DFT results

Al4NP3 [Amm2], gallium-for-aluminum substitution (next to 4 P), 1/24 substitution by HSE06 => energy of substitution 0.43 eV
ordered SiS0.5Se1.5 [Cm], antimony-for-selenium substitution (site 3 of 3), 1/18 substitution by DSH => calculated widest gap in the density of states around EF 2.529 eV, calculated ε(lowest unoccupied) − ε(highest occupied) 2.529 eV, total spin moment per cell 1 μB, highest spin magnetic moment among all atomic sites 0.557 μB
ordered In0.6Ga0.4Te [I4/mmm], (110) slab, 9.1 Å thick by r²SCAN+SOC (remark: doubtful: it includes the strain energy of another functional's geometry) => γ_surf 0.24 J/m²
SrPbCdO2Cl2 [Cm] by HISS => calculated widest gap in the density of states around EF 4.472 eV, calculated ε(lowest unoccupied) − ε(highest occupied) 4.472 eV
CaCo2Sb2 [I4/mmm], (101) slab, 11.8 Å thick by HSE06 => calculated band gap 0.00 eV
BaMg2O3 [Immm], (100) surface, 3.5 Å film by HISS => calculated min. direct gap 4.124 eV
Cs2F6Pb [P-3m1], neutral cesium vacancy defect, 27-atom simulation cell by r²SCAN+rVV10 => total spin moment per cell 1 μB, highest spin magnetic moment among all atomic sites 0.102 μB
Cs2I4Mg [I4/mmm], (100) slab, 5.8 Å thick by HSE03 (remark: doubtful: it includes the strain energy of another functional's geometry) => γ_surf 0.07 J/m²